First-principles data

Task: estimate the GGA-PBE result for monoclinic Ba3Ti2SnO9 in Cm, No. 8.
Answer: calculated smallest direct gap 2.598 eV

Task: estimate the GGA-PBEsol result for cubic Eu2PtAu in Fm-3m, No. 225 (biaxially strained by +2.4% in the (001) plane, cell otherwise fixed).
Answer: net magnetic moment 3.47 μB/atom

Q: What does SevenNet-0 (machine-learned potential) give for tetragonal Ce2RuInO6 in P4/mmm, No. 123?
A: The lowest optical phonon at the zone centre (negative if imaginary) is -264.4 cm⁻¹.

Task: estimate the GGA-PBE result for Na4IrO4 in I4/m (-2.4% uniaxial strain along [110]).
Answer: net magnetic moment 0.33 μB/atom